DFT results

Task: estimate the PBEsol result for InAl<sub>2</sub>PAs<sub>2</sub> (space group I-4m2, no. 119).
Answer: volume 23.6 Å³/atom